crystal; case; theory; remark; base-10 logarithm of the forward reaction rate constant in s⁻¹ at 200 °C; base-10 logarithm of the forward reaction rate constant in s⁻¹ at 300 °C; base-10 logarithm of the forward reaction rate constant in s⁻¹ at 400 °C
the reaction Rh(EtCp)(cod)* → Rh(cyclo[CCH2CH2CHCHCH2CH2CH])(EtCp)* + H* on Rh(211) precovered with 11.2 H per nm²; 1.78 nm² cell, cod: 1,5-cyclooctadiene; harmonic transition-state theory on r2SCAN+rVV10//rev-vdW-DF2; "the same calculation in rev-vdW-DF2 missed its lab check on clean surfaces' barriers; an adsorbate's ring lies on the surface, and has nearly left its metal; the barrier may be too high, as the path starts above the reactants' lowest state; the slab's lower magnetic state isn't used; may be too fast, as any rise to the separated fragments isn't counted"; 7.3; 8.3; 8.9